Simulation summary

| Compound | Case | Method | Remark | Ti 2p3/2 chemical shift referenced to the substrate's own Ti 2p3/2 line [eV] |
|---|---|---|---|---|
| TiN(111), with a full layer of O in the places of the next N, and H on one O in three | surface Ti atom (bonded to 3 O, and to Cl of the adsorbate; 0.6 Å above the adsorbate-free surface's top heavy atom) beside adsorbed atomic Cl, coverage 1.08 per nm² | PBEsol ΔSCF on r2SCAN+rVV10 geometries | its lab check passed, but had no case like this; an idealized termination; a bond of the surface opens | 0.89 |
| bare (001) surface of C54-TiSi2 | surface Ti atom (bonded to H and 8 Si, and to S of the adsorbate; level with the adsorbate-free surface's top heavy atom) beside reacted H2S (split into SH (on Si and Ti) and H (on Si and Ti)), adsorbate coverage of 0.64 per nm² | PBEsol ΔSCF on r2SCAN+rVV10 geometries | its lab check passed, but had no case like this; the thin slab distorts; the surface is metastable, as it has a lower form; other products may be lower | 0.57 |
| fluorinated anatase TiO2(001), with 4.7 terminal F per nm² | surface Ti atom (bonded to F and 4 O; 1.4 Å below the surface's top heavy atom; one of 6 alike) | PBEsol ΔSCF on r2SCAN+rVV10 geometries | its lab check passed, but had no case like this; the real surface's full reconstruction is left out; less sure for a transition metal in a compound | 0.02 |